When the (0001) surface of BaAuP (P63/mmc) (ending in half a plane of Ba over AuP) is calculated with r²SCAN+rVV10, the E_vac − E_F is 1.82 eV.
We ran r²SCAN with HSE06 band edges on Li_{Ca} in CaZnO2 (Pna2_1) (at the allowed chemical potentials that minimize its formation energy) (remark: further charges may be stable) and found that its formation energy (charge +1, Fermi level at VBM) is 1.36 eV, its formation energy (charge 0, Fermi level at VBM) is 0.98 eV and its formation energy (charge -1, Fermi level at VBM) is 1.97 eV.
When Ge on Si's site next to interstitial F in 4H-SiC (P63mc) is calculated with hybrid DFT (HSE06), the binding energy E_b (energy cost of separating the pair) for E_F at the VBM is -0.06 eV, the binding energy E_b (energy cost of separating the pair) for E_F at midgap is 0.08 eV, the binding energy E_b (energy cost of separating the pair) for E_F at the CBM is 0.08 eV and the binding energy E_b (energy cost of separating the pair) for neutral defects is 0.08 eV.
We ran DFT (r2SCAN) on the (001) surface of Y6C2PSe3 (C2/m) (half a plane of P termination above Y) and found that its E_vac − E_F is 4.12 eV.
When the (100) surface of Ba3SnP3 (P2_1/c) (Ba termination above SnP) is calculated with r²SCAN+rVV10, the displacement of surface barium atoms away from the middle of the slab is -0.39 Å.
We ran DFT (r2SCAN) on the (0001) surface of ordered Zr0.5Ti0.5N (R-3m) (half a plane of Ti termination above N) and found that its E_surf is 3.00 J m-2.
When C_{P} in BeSiAsP (I2_12_12_1) (at the allowed chemical potentials that minimize its formation energy) is calculated with r²SCAN with HSE06 band edges, the formation energy (charge 0, Fermi level at VBM) is 2.42 eV and the formation energy (charge -1, Fermi level at VBM) is 2.48 eV.
We ran DFT (r2SCAN) on In on Si's site next to Se on Si's site in diamond cubic Si (Fd-3m) and found that its minimum energy found with respect to the nearest pair for charge +1 and defect–defect distance 3.85 Å is 0.96 eV, its minimum energy found with respect to the nearest pair for charge +1 and defect–defect distance 4.52 Å is 1.05 eV and its minimum energy found with respect to the nearest pair for charge +1 and defect–defect distance 5.45 Å is 1.13 eV.
We ran r²SCAN+rVV10 on the (1-10) surface of C7H12Li2O11S (P-1) (Li termination above O and H) and found that its E_surf is 0.31 J m-2.
When a dilute F solute on C's site in Mo2C (P-31m) is calculated with DFT (r2SCAN), the enthalpy of dissolution per solute atom at saturation is 4.06 eV and the volume change ΔV is 5.2 Å³ per solute atom.
We ran r²SCAN+rVV10 on the (122) surface of ZnBeTe2 (Pmn2_1) (Te termination above Zn2Be2Te2) and found that its average surface formation energy is 0.49 J m-2, its energy separation of unfilled surface states below the conduction-band bottom is 0.22 eV and its average of the principal surface stresses (mean of both faces, tension positive) is 0.4 N/m.
When Tm_{Zn} in ordered Mg0.5Zn0.5O (Pmc2_1) is calculated with hybrid DFT (HSE06) (remark: 4f levels left out), the ε(0/+1) − E_v is 3.77 eV and the E_c − ε(0/+1) is 0.08 eV.
When the (110) surface of C15 CaAl2 (Fd-3m) (ending in CaAl over Al) is calculated with DFT (r2SCAN), the E_vac − E_F is 3.14 eV.
When Mg_{Na} in Na2Ca3B5O8(SO4)2(OH)2Cl (C2/c) is calculated with r²SCAN with HSE06 band edges, the ZPL for capture of a valence-band hole (initial charge state 0) is 6.42 eV, the relaxation energy for hole capture in charge state 0 is 1.78 eV, the mean phonon energy E_ph for capture of a hole by the 0 charge state is 59 meV, the classical hole capture barrier (q = 0) is 3.02 eV, the vertical emission energy for radiative hole capture by the 0 state is 4.64 eV and the emission bandwidth at 300 K for hole capture by a center of charge 0 is 0.84 eV.
When the (001) surface of distrontium divanadate (P-1) (O termination above O and SrO) is calculated with DFT (r2SCAN), the displacement of surface oxygen atoms away from the middle of the slab is -0.04 Å.
When V_{Nb} in Nb2Ir2GaSb (I-42d) is calculated with r²SCAN with HSE06 band edges, the number of unpaired electrons (q = +1) is 0.00 and the number of unpaired electrons (q = 0) is 1.
We ran r²SCAN+U on the (11-22) surface of SrFeRuO6 (P312) (O termination above 2 O) and found that its E_surf is 0.58 J m-2.
We ran DFT (r2SCAN) on the (001) surface of ordered CuGa0.75Al0.25Se2 (P1) (Cu termination above Se, Cu, Se, Ga, Se, Ga, Se, Cu, Se, Cu, Se and Al, from the bulk band edges) and found that its ionization potential is 5.04 eV.
When gold dissolved at low concentration in luberoite (Pt5Se4) is calculated with DFT (r2SCAN) (remark: it replaces Pt; with a chemical potential of -0.21 eV for the replaced atom), the enthalpy of dissolution of the solute from its elemental form is 0.53 eV.
We ran r²SCAN with HSE06 band edges on a substitutional samarium impurity at the copper site in SnMgCu₂S₄ (I4̄2m, tetragonal) (under the most favorable growth conditions for the defect) (remark: further charges may be stable) and found that its defect formation energy at mid-gap is 2.48 eV.
When the (100) surface of Sr2CdAs2 (Cmc2_1) (Sr2CdAs2 termination above Sr2CdAs2, from the bulk band edges) is calculated with r²SCAN+rVV10, the ionization potential is 3.99 eV.
We ran DFT (r2SCAN) on migration of the Fe interstitial in tungsten(IV) selenide (P6_3/mmc) (bulk 2H, charge state 0, unpaired electrons: 2) and found that its 2D migration barrier in the (0 0 1) plane is 0.70 eV and its upper bound on the 3D migration barrier is 1.38 eV.
When Fe_{Zn} in ordered Hg0.75Zn0.25S (P-43m) is calculated with r²SCAN+rVV10 with HSE06 band edges, the number of unpaired electrons (q = +1) is 5 and the number of unpaired electrons (q = 0) is 4.
When the (N_{O}–H_{i}) defect complex in ferroelectric orthorhombic hafnium(IV) oxide is calculated with hybrid DFT (HSE06), the magnetic moment (q = +4) is 0 Bohr magnetons, the magnetic moment (q = +2) is 0 Bohr magnetons, the magnetic moment (q = 0) is 0 Bohr magnetons and the magnetic moment (q = -2) is 0 Bohr magnetons.